Calculated properties

Q: What does PBEsol on rescaled r2SCAN geometries give for S at a vacancy trap site in titanium (space group P6<sub>3</sub>/mmc) (remark: not checked against measurements)?
A: The base-10 logarithm of the number of vacancies per host atom needed to bind half of the sulfur atoms at 100 °C is -23.9, the base-10 logarithm of the number of vacancies per host atom needed to bind half of the sulfur atoms at 400 °C is -13.7 and the base-10 logarithm of the number of vacancies per host atom needed to bind half of the sulfur atoms at 800 °C is -9.1.